Computed values

1. a free-standing (001) film of 6 cation layers cut from tetragonal (P42/nmc) ZrO2, indexed on a 3.6 × 3.6 × 5.2 Å cell, with 1 × (O replaced by 2 Cl) on each face per 26 Å² cell: one-shot HSE06 on r2SCAN+rVV10 orbitals and geometries (remark: not checked against measurements; it may have no barrier to the lower form; only metastable; the k-mesh can miss a band edge) IP (average of both sides) 8.77 eV, χ (mean of both faces) 4.27 eV, calculated band gap E_g (counting any surface states) 4.49 eV
2. magnesium- and zirconium-codoped wurtzite GaN, with 12.5% and 12.5% of cation sites occupied, respectively, 0 GPa, Ga₃₆Mg₆Zr₆N₄₈ quasirandom supercell, single configuration: r²SCAN (remark: not checked against measurements) square of the thickness-mode electromechanical coupling factor k_t 7.5 %
3. bare TiN(100) compared with a-Si₃N₄ terminated by 4.3 NH₂ and 4.3 NH groups per nm², initial uptake of (1-ethyl-1,4-cyclohexadiene)(ethylbenzene)ruthenium after the inhibitor butanethiol (100 Pa; a layer with a one-molecule gap in each cell wherever it stays), precursor partial pressure 10 Pa: transition-state theory on rev-vdW-DF2//r2SCAN+rVV10 (no better than guessing on published processes) (remark: this method missed its lab check on sticking probabilities; first steps on ideal surfaces, not a film's selectivity; one patch of a glass that a learned potential made; the limits are for a further step that takes 1 s or no time; the slab has a lower form; this approach missed its lab check on selectivity; uptake on Si3N4 is rough; uptake on TiN(100) may be too low) lower bound of log10 of the TiN(100)-to-Si₃N₄ uptake-rate ratio at 150 °C -38.3, lower bound of log10 of the TiN(100)-to-Si₃N₄ uptake-rate ratio at 250 °C -30.7, lower bound of log10 of the TiN(100)-to-Si₃N₄ uptake-rate ratio at 350 °C -25.6, upper limit of lg(R_TiN(100)/R_Si₃N₄) at T = 150 °C -32.2, upper limit of lg(R_TiN(100)/R_Si₃N₄) at T = 250 °C -26.5, upper limit of lg(R_TiN(100)/R_Si₃N₄) at T = 350 °C -22.6
4. quartz (silica) [P3₂21], Mg interstitial defect: DD-RSH-CAM (remark: a lower state may be missing; a further charge may be stable; this method missed its lab check) q_max (stable charge states) 2 e, lower end of the stable charge-state range 0.00 e
5. second transition state in the aqueous cleavage of the Si-N bond of Si(OPO(OH)2)(OH)2-NHSiH3 (a cluster model of nitride in phosphoric acid) by HF, 3 further explicit waters, etchant at 1 mol/L, associative path; at this point: Si-N breaks: ωB97M-V/SMD//B3LYP-D4 Wiberg index of the scissile Si–N bond to the leaving group 0.12, IAO net charge q(Si) of the central atom 1.98 e, IAO atomic charge on the departing N atom -0.99 e
6. Σ11 (441)/(-2-25)[1-10] asymmetric tilt grain boundary in CsCl-type NiAl: r²SCAN (remark: not checked against measurements) W_sep 3.16 J m⁻²
7. the reaction MoO2(NH)Cl* → MoO2Cl* + NH* on Mo/N-terminated β-Mo2N(001): rev-vdW-DF2 (remark: this method missed its lab check; the program warned about an electronic state) reaction barrier measured from the adsorbed reactant 1.08 eV
8. amorphous In-Ga-Zn oxide (In:Ga:Zn = 2:1:1), O atom (bonded to 2 In and 1 Zn; 2.90 Å from the defect) at an O vacancy holding two H (charge 0; as two H on metals; the missing O was bonded to 2 Ga and 1 Zn; nearest metals Ga at 1.9 Å, Zn at 1.9 Å, Ga at 2.2 Å, Ga at 2.8 Å and In at 3.6 Å): r²SCAN (remark: such values missed their lab check; a learned potential made the glass; includes a lasting rearrangement of the glass) ¹⁷O quadrupolar coupling constant C_Q 5.63 MHz, η (EFG) 0.32